Computed values

compound, symmetry, method, lowest zone-centre optic mode frequency (negative when imaginary) [1/cm]
rhombohedral SrBaF2, "R-3m, #166", r2SCAN meta-GGA, 75.00